Simulation summary

| formula | case | theory | remark | result |
|---|---|---|---|---|
| InGaZnO4 in the amorphous phase | O atom (bonded to 1 In and 3 Zn; 3.41 Å from the defect) at an O vacancy holding two H (charge +2; as one H on metal and a hydroxyl; the missing O was bonded to 2 In, 1 Ga and 1 Zn; nearest metals In at 2.0 Å, Zn at 2.1 Å, Ga at 2.3 Å, In at 2.8 Å and Zn at 3.2 Å) | HSE06 on r2SCAN geometries | such values missed their lab check; a learned potential made the glass | ¹⁷O quadrupolar coupling constant C_Q 3.86 MHz |
| the gas-phase dissociative electron attachment e⁻ + Sb(CF3) → Sb + CF3⁻ | - | ωB97M-V//ωB97X-D3(BJ) | not checked against measurements | thermodynamic threshold (T = 0 K) 0.30 eV |
| amorphous In-Ga-Zn oxide (In:Ga:Zn = 1:2:1) | In atom (neighbours O at 2.16, 2.16, 2.16, 2.18, 2.25 and 2.38 Å; nearest metal Zn at 3.08 Å; 6.13 Å from the defect) at an O vacancy (charge +1; the missing O was bonded to 1 In, 1 Ga and 1 Zn; nearest metals Ga at 1.9 Å, Zn at 2.0 Å, In at 2.6 Å, In at 3.1 Å and Ga at 3.4 Å) | r²SCAN | not checked against measurements; a learned potential made the glass; this method's Ga and In couplings were 30 to 70% too small in two measured radicals; the isotropic part lacks core polarization; this form is never the stable one in HSE06 | ¹¹⁵In isotropic hyperfine coupling constant 72.2 MHz; A_min(¹¹⁵In) (hyperfine principal value of smallest magnitude) 70.0 MHz; ¹¹⁵In HFCC (intermediate-magnitude principal component) 70.1 MHz; principal value of A(¹¹⁵In) with the largest magnitude 76.6 MHz |
| gas-phase reaction e + MoH(CO)3 → Mo(CO)3 + H⁺ + 2e | - | r2SCAN-D4//ωB97X-D3(BJ) | not checked against measurements | thermodynamic threshold (T = 0 K) 15.32 eV |
| CoH2 + F⁻ channel of DEA to gaseous CoH2F | - | r2SCAN-D4//ωB97X-D3(BJ) | not checked against measurements; a ground state's spin is unsure; a species has a lower, rearranged form | thermodynamic threshold (T = 0 K) 0.48 eV |
| P21/c monoclinic phase of ZrO2 with Ce dopants occupying 6.25% of cation sites | stress-free, one quasi-random Zr30Ce2O64 cell | r2SCAN+rVV10 | not checked against measurements | calculated bandgap energy (counting any defect levels) 2.48 eV |
| polar orthorhombic Hf0.5Zr0.5O2 (space group 29) with a cation-site Ge fraction of 6.25% | clamped to the polar phase's (111) plane at -2% biaxial strain, in its own lowest orientation, one quasi-random Hf15Zr15Ge2O64 cell | HSE06 on r2SCAN+rVV10 geometries | not checked against measurements | calculated bandgap energy (counting any defect levels) 5.57 eV |
| CN⁻ + H dissociation channel of electron attachment to an isolated HNC molecule | parent molecule: hydrogen isocyanide | B2GP-PLYP-D3(BJ)//ωB97X-D3(BJ) | not checked against measurements | thermodynamic threshold (T = 0 K) 0.86 eV |